[r2SCAN] diamond cubic Si (Fd-3m), oxygen–tellurium complex (Oᵢ–Te_Si), charge +1, Cs symmetry, local vibrational mode: the 2nd highest of 2, mostly of atoms other than the defect's O: vibrational frequency in the harmonic approximation = 632 cm^-1, harmonic frequency calculated in the 64-atom host supercell with one k-point = 645 cm^-1, harmonic wavenumber after ¹⁶O → ¹⁸O isotopic substitution of the defect's oxygen = 630 cm^-1